crystal; space group; system; method; result
TaW3Cu2; Cmmm; +1.5% uniaxial strain along [010]; r²SCAN; "maximum first-shell Cu–neighbour separation r_max 3.233 Å; avg. transverse strain ε_T -0.413 %"
IrCu2Al4; Cmmm; at 6 GPa; r²SCAN; "maximum first-shell Cu–neighbour separation r_max 3.011 Å; relative change in volume ΔV/V_0 -3.650 %"
Pd3Cu7; C2/m; +2.4% uniaxial strain along [001]; r²SCAN; "maximum first-shell Cu–neighbour separation r_max 2.723 Å; avg. transverse strain ε_T -0.803 %"
RhCu4Al5; C2/m; +1.5% biaxial strain in the (010) plane; r²SCAN; "maximum first-shell Cu–neighbour separation r_max 2.875 Å; lattice strain perpendicular to the (010) planes -0.902 %"
Ti2W10Al3Cu; Fmm2; +3% biaxial strain in the (001) plane; r²SCAN; "maximum first-shell Cu–neighbour separation r_max 2.845 Å; lattice strain perpendicular to the (001) planes -1.726 %"
AgCu2Al; Pm; +1.2% uniaxial strain along [010]; r²SCAN; "maximum first-shell Cu–neighbour separation r_max 2.813 Å; avg. transverse strain ε_T -0.531 %"